Calculated properties

Compound  Case  Method  Remark  Result
amorphous InGaZnO4  Zn atom (neighbours O at 1.92, 1.96, 2.11 and 2.20 Å; nearest metal Ga at 2.78 Å; 2.53 Å from the defect) at interstitial H (charge +1; as a hydroxyl; nearest metals Zn at 2.4 Å, Zn at 2.5 Å, Zn at 2.5 Å, In at 2.7 Å and Ga at 2.9 Å)  LAK ΔSCF on r2SCAN geometries  not checked against measurements; a learned potential made the glass; without the cell's charged background, about 0.2 eV higher per unit of positive charge  ΔEB(Zn 2p) with respect to the pristine-film Zn average 0.43 eV
amorphous indium gallium zinc oxide with an atomic ratio of In:Ga:Zn = 1:1:2  Zn atom (with a share of the trapped electrons; neighbours O at 1.96, 2.01 and 2.10 Å; nearest metal In at 2.75 Å; 1.94 Å from the defect) at an O vacancy holding one H (charge -1; as H on metal; the missing O was bonded to 2 In and 2 Zn; nearest metals In at 1.7 Å, Zn at 1.9 Å, Zn at 2.0 Å, Zn at 2.6 Å and Zn at 3.3 Å)  HSE06 ΔSCF on r2SCAN geometries  not checked against measurements; a learned potential made the glass; it may ionize in a larger cell; metals trap two of the electrons, and in HSE06 such forms are almost never as stable as charge +1; includes a lasting rearrangement of the glass; without the cell's charged background, about 0.2 eV higher per unit of positive charge  ΔEB(Zn 2p) with respect to the pristine-film Zn average -0.24 eV
amorphous ternary oxide containing indium and zinc in a mole ratio of 1 to 3  Zn atom (neighbours O at 1.93, 1.94 and 2.04 Å; H at 1.59 Å; nearest metal Zn at 2.64 Å; 1.59 Å from the defect) at an O vacancy holding two H (charge 0; as two H on metals; the missing O was bonded to 2 In and 2 Zn; nearest metals Zn at 1.9 Å, Zn at 2.3 Å, In at 2.4 Å, In at 2.6 Å and Zn at 2.7 Å)  HSE06 ΔSCF on r2SCAN geometries  not checked against measurements; a learned potential made the glass; includes a lasting rearrangement of the glass  ΔEB(Zn 2p) with respect to the pristine-film Zn average 0.14 eV
B4 zinc monoxide  oxygen interstitial (Oᵢ), charge 0, atom: Zn with 4 O at 1.93 to 1.97 Å, 1.9 Å from the defect  r2SCAN ΔSCF  such values missed their lab check, which had only other elements  Zn 2p core-level binding energy shift from the defect-free crystal 0.04 eV; initial-state term of ΔEB(Zn 2p) (defective minus perfect crystal) 0.11 eV; ΔEB(Zn 2p) due to final-state effects (vs. the pristine host) -0.07 eV
amorphous indium gallium zinc oxide with an atomic ratio of In:Ga:Zn = 1:1:4  Zn atom (neighbours O at 1.97, 1.97, 2.03 and 2.06 Å; nearest metal In at 3.07 Å), defect-free, melt-quenched sample 2  LAK ΔSCF on r2SCAN geometries  not checked against measurements; a learned potential made the glass  ΔEB(Zn 2p) with respect to the pristine-film Zn average 0.20 eV
amorphous ternary oxide containing indium and zinc in a mole ratio of 2 to 1  Zn atom (neighbours O at 1.98, 2.04, 2.06, 2.10 and 2.14 Å; nearest metal Zn at 2.85 Å; 2.65 Å from the defect) at interstitial H (charge +1; as a hydroxyl; nearest metals In at 2.6 Å, In at 2.6 Å, Zn at 2.7 Å, Zn at 2.8 Å and Zn at 3.0 Å)  HSE06 ΔSCF on r2SCAN geometries  not checked against measurements; a learned potential made the glass; includes a lasting rearrangement of the glass; without the cell's charged background, about 0.2 eV higher per unit of positive charge  ΔEB(Zn 2p) with respect to the pristine-film Zn average -0.05 eV